r²SCAN predicts that VMnCo4Ge2 (P4/mmm) has an average volume per atom of 12 Å³/atom.
GGA-PBEsol gives Pb2Se7O16 (P1) an average volume per atom of 17 Å³/atom.